{"formula": "EuPd3O4", "sg": "Pm-3n", "xc": "r2SCAN", "crystallographic density D_x [g/cc]": 8.91, "decomposition energy (negative if stable) [meV per atom]": -16, "atomisation energy per atom [eV per atom]": 4.63, "Fermi-level density of states [per eV per atom]": 0.77}